Stillinger-Weber (force field) gives Hg4Zn4SeSTe6 (P1) a G_VRH of 19.37 GPa, a polycrystalline Young's modulus (Hill) of 51.79 GPa, a Γ-point frequency of the computational cell's topmost phonon branch of 387.2 cm-1, a formation energy referenced to the Cm phases of Hg2Zn2STe3 and Hg2Zn2SeTe3 of -0.025 meV per atom, a ν_H of 0.337 and a polycrystalline longitudinal elastic wave velocity v_l of 3.372 km s⁻¹.
SevenNet-0 (machine-learned potential) gives NiAgCuAl4 (Pm) a G_VRH of 18.39 GPa, a polycrystalline Young's modulus (Hill) of 52.19 GPa, a Γ-point frequency of the computational cell's topmost phonon branch of 345.3 cm-1, a formation energy referenced to the R3m phases of Ag2CuAl4 and Ni2CuAl4 of 25.02 meV per atom, a ν_H of 0.419 and a polycrystalline longitudinal elastic wave velocity v_l of 4.949 km s⁻¹.